Calculated properties

Task: estimate the DFT-r2SCAN result for BaFe2Al9 (P6/mmm, hexagonal).
Answer: spin polarisation of the current, negative for the minority spin 0.00 %, lowest plasma frequency of any direction 2.44 eV, highest plasma frequency of any direction 2.46 eV, resistivity times mean free path 26.7 10⁻¹⁶ Ω m², resistivity times mean free path, along the best axis 26.0 10⁻¹⁶ Ω m² and resistivity times mean free path, along the worst axis 27.1 10⁻¹⁶ Ω m²

Task: estimate the DFT-r2SCAN result for Ca2Rh12Ge7 (P-6).
Answer: spin polarisation of the current, negative for the minority spin 0.00 %, lowest plasma frequency of any direction 1.82 eV, highest plasma frequency of any direction 2.27 eV, resistivity times mean free path 30.8 10⁻¹⁶ Ω m², resistivity times mean free path, along the best axis 21.2 10⁻¹⁶ Ω m² and resistivity times mean free path, along the worst axis 39.8 10⁻¹⁶ Ω m²

Q: What does DFT-r2SCAN give for CaLuIr4 (F-43m, cubic)?
A: The spin polarisation of the current, negative for the minority spin is 0.00 %, the lowest plasma frequency of any direction is 3.63 eV, the highest plasma frequency of any direction is 3.63 eV, the resistivity times mean free path is 13.4 10⁻¹⁶ Ω m², the resistivity times mean free path, along the best axis is 13.4 10⁻¹⁶ Ω m² and the resistivity times mean free path, along the worst axis is 13.4 10⁻¹⁶ Ω m².

Q: What does DFT-r2SCAN give for PdAl2 (Fm-3m, cubic)?
A: The spin polarisation of the current, negative for the minority spin is 0.00 %, the lowest plasma frequency of any direction is 8.55 eV, the highest plasma frequency of any direction is 8.55 eV, the resistivity times mean free path is 7.9 10⁻¹⁶ Ω m², the resistivity times mean free path, along the best axis is 7.9 10⁻¹⁶ Ω m² and the resistivity times mean free path, along the worst axis is 7.9 10⁻¹⁶ Ω m².

Q: What does DFT-r2SCAN give for Mn4Al3 (C2/m, monoclinic)?
A: The spin polarisation of the current, negative for the minority spin is 0.00 %, the lowest plasma frequency of any direction is 2.27 eV, the highest plasma frequency of any direction is 3.72 eV, the resistivity times mean free path is 15.1 10⁻¹⁶ Ω m², the resistivity times mean free path, along the best axis is 10.2 10⁻¹⁶ Ω m² and the resistivity times mean free path, along the worst axis is 24.7 10⁻¹⁶ Ω m².

Q: What does DFT-r2SCAN give for CeIrSi (P213, cubic)?
A: The spin polarisation of the current, negative for the minority spin is 0.00 %, the lowest plasma frequency of any direction is 1.75 eV, the highest plasma frequency of any direction is 1.75 eV, the resistivity times mean free path is 40.1 10⁻¹⁶ Ω m², the resistivity times mean free path, along the best axis is 40.1 10⁻¹⁶ Ω m² and the resistivity times mean free path, along the worst axis is 40.1 10⁻¹⁶ Ω m².

Q: What does DFT-r2SCAN give for Hf2CuAl3 (R-3m, rhombohedral)?
A: The spin polarisation of the current, negative for the minority spin is -11 %, the lowest plasma frequency of any direction is 3.70 eV, the highest plasma frequency of any direction is 3.85 eV, the resistivity times mean free path is 14.9 10⁻¹⁶ Ω m², the resistivity times mean free path, along the best axis is 14.1 10⁻¹⁶ Ω m² and the resistivity times mean free path, along the worst axis is 15.3 10⁻¹⁶ Ω m².

Task: estimate the DFT-r2SCAN result for Gd2LuNi9 (R3m, rhombohedral).
Answer: spin polarisation of the current, negative for the minority spin 10 %, lowest plasma frequency of any direction 2.24 eV, highest plasma frequency of any direction 2.50 eV, resistivity times mean free path 20.5 10⁻¹⁶ Ω m², resistivity times mean free path, along the best axis 19.5 10⁻¹⁶ Ω m² and resistivity times mean free path, along the worst axis 22.7 10⁻¹⁶ Ω m²